Simulation summary

the gas-phase reaction Al(CH3CH(CH2)CH3)2(dmap) → Al(CH3NCH2CH(CH3)O)(CH3CH(CH2)CH3)2 + CH3, dmap: 1-dimethylamino-2-propoxide by RPBE//PBE0-D3(BJ) (remark: not checked against measurements) => enthalpy of reaction at 298 K 240.8 kJ mol⁻¹
gas-phase reaction MoOF2 → MoF2 + O by CCSD(T)//PBE0-D3(BJ) (remark: not checked against measurements) => enthalpy of reaction at 298 K 660.2 kJ mol⁻¹
gas-phase reaction Si(CH3)3(OCH3) + Si(NH2)(OSiH3)3 → Si(CH3)3(NHSi(OSiH3)3) + CH3OH, second reactant: a molecular model of an amino group on oxide; surface modeled: silicon oxynitride by r2SCAN-D4//ωB97X-D3(BJ) (remark: not checked against measurements) => ΔH_rxn at 298 K 31.6 kJ mol⁻¹
the gas-phase reaction HfEtCl3 → HfHCl3 + C2H4 by CCSD(T)//PBE0-D3(BJ) (remark: not checked against measurements) => enthalpy of reaction at 298 K 134.2 kJ mol⁻¹